1. LuV0.5Co0.5O3 [Pnma], disordered solid solution: r2SCAN+U formation energy -2.95 eV/atom